DFT results

## CdSeSn5Te5 (Cm)
DFT-PBEsol results
formation energy: -0.29 eV/atom

## Ca2Na3O6Ta (Fddd), (001) slab, 4.9 Å film
HSEsol results
computed band gap: 3.37 eV